Sr2AsN2 in No. 12 by DFT (r2SCAN) => B/G ratio 2.07, speed of longitudinal sound waves 3.71 km/s, shear sound velocity 2.01 km/s, mean acoustic wave velocity 2.25 km/s, TD 234 K, glass limit of κ_lat 0.53 W m-1 K-1
Y2AlGe2 in No. 127 by DFT (r2SCAN) (remark: metallic, and in good metals electrons carry most of the heat) => B/G ratio 1.60, speed of longitudinal sound waves 5.21 km/s, shear sound velocity 3.04 km/s, mean acoustic wave velocity 3.37 km/s, TD 364 K, glass limit of κ_lat 0.82 W m-1 K-1
SrYMg4 in F-43m by DFT (r2SCAN) (remark: metallic, and in good metals electrons carry most of the heat) => B/G ratio 1.56, speed of longitudinal sound waves 4.95 km/s, shear sound velocity 2.91 km/s, mean acoustic wave velocity 3.22 km/s, TD 315 K, glass limit of κ_lat 0.64 W m-1 K-1
Rb2Se3 in No. 36 by r2SCAN+rVV10 => B/G ratio 1.75, speed of longitudinal sound waves 2.75 km/s, shear sound velocity 1.56 km/s, mean acoustic wave velocity 1.74 km/s, TD 161 K, glass limit of κ_lat 0.32 W m-1 K-1